Simulation summary

At the r2SCAN+rVV10//rev-vdW-DF2 level, ScCp adsorbed on Al/Sc-terminated Al3Sc(111) precovered with 13.8 Al per nm² (1.16 nm² cell) (remark: the same calculation in rev-vdW-DF2 missed its lab check on clean surfaces) shows an E_f [reference phases: Sc(s), CH4(g), H2(g)] of 4.45 eV and a ΔE_ads relative to the clean surface (positive = weaker adsorption) of 0.38 eV.
According to optB88-vdW//rev-vdW-DF2, Mo((CH3)3CNH)N adsorbed on Mo/N-terminated β-Mo2N(001) (remark: the same calculation in rev-vdW-DF2 missed its lab check) has an energy of formation from Mo(s), CH4(g), NH3(g) and H2(g) of 1.74 eV.